Computed values

1. H-covered 4H-SiC(0001), reaction SiHCl(g) + H* → SiH2Cl* (insertion in a surface bond) at a surface Si atom, 0.98 nm² cell: transition-state theory on HSE06-D3(BJ)//r2SCAN+rVV10 (remark: not checked against measurements) base-10 logarithm of the per-site rate (s⁻¹, per free site) of barrier crossing from the gas at 1 Torr and 1100 °C 3.2, base-10 logarithm of the per-site rate (s⁻¹, per free site) of barrier crossing from the gas at 1 Torr and 1350 °C 3.1, base-10 logarithm of the per-site rate (s⁻¹, per free site) of barrier crossing from the gas at 1 Torr and 1600 °C 3.0, log10 k_ads→TS (k in s⁻¹) at 1100 °C 11.4, log10 k_ads→TS (k in s⁻¹) at 1350 °C 11.5, log10 k_ads→TS (k in s⁻¹) at 1600 °C 11.5